Calculated properties

formula, space group, case, functional, remark, phonon-limited in-plane resistivity ρab at 300 K [μΩ cm], phonon-limited electrical resistivity ρc at 300 K [μΩ cm], λe-ph, electronic MFP λe (T = 300 K) [nm]
CaSr4, R-3m, -, PBEsol, doubtful, 38.34, 36.23, 0.193, 14.08
Y2MgAl intermetallic, P4/mmm, constrained to the Y2ZnAl lattice, PBEsol, -, 60.48, 45.43, 0.378, 4.425
Ti3Cd intermetallic, P63/mmc, -, PBEsol, doubtful, 134.9, 111.5, 0.793, 1.112
Ba2CaAl intermetallic, P4mm, constrained to the Sr2CaAl lattice, PBEsol, -, 79.38, 252.0, 0.858, 2.188
ScTiAg, P4/nmm, -, r2SCAN, -, 40.60, 73.30, 0.616, 3.062
PtTeSe, P3m1, -, r2SCAN, -, 49.70, 50.34, 0.314, 9.063
TaNb2W3 intermetallic, P4/mmm, -, r2SCAN, -, 5.772, 7.012, 0.388, 12.73
BaAg2PtAu intermetallic, I4mm, constrained to the BaMg2PtAu lattice, r2SCAN, -, 20.86, 11.98, 0.259, 13.19
NbNiGe (niobium nickel germanide), P4/nmm, -, r2SCAN, -, 51.09, 19.65, 0.399, 4.017
RuCu2Al3 intermetallic, P-3m1, -, r2SCAN, -, 10.06, 12.11, 0.246, 13.75
CaCu2Ge2 (calcium copper germanide), I4/mmm, -, PBEsol, -, 12.38, 7.000, 0.311, 12.53
Hf2GaN (hafnium gallium nitride), R3m, 5 GPa, PBEsol, -, 17.18, 32.14, 0.327, 8.078